Formula  Space group  System  Functional  Remark  Change in total cell magnetization due to one vacancy [Bohr magnetons]
Pr₂NiIr  P2₁/m  neutral vacancy on the Ni sublattice (V_Ni)  r²SCAN  4f moments left out  0.00